{"compound": "MgPd5Au2", "space_group": "Pbam", "method": "r2SCAN", "Fermi-level DOS including spin-orbit effects [per eV per atom]": 0.67}
{"compound": "B1 Ca2 Pt6 Sn1", "space_group": "No. 166", "method": "r2SCAN", "Fermi-level DOS including spin-orbit effects [per eV per atom]": 0.23}
{"compound": "Ge1 Ni7 Pt4", "space_group": "No. 8", "method": "r2SCAN", "Fermi-level DOS including spin-orbit effects [per eV per atom]": 0.83}
{"compound": "PdRh2Te2", "space_group": "Ibam", "method": "r2SCAN", "Fermi-level DOS including spin-orbit effects [per eV per atom]": 0.30}